We ran HSE06 hybrid DFT on Co₂NiAl (space group I4̄m2) (remark: doubtful: it includes the strain energy of another functional's geometry) and found that its ΔEf is -0.32 eV atom⁻¹.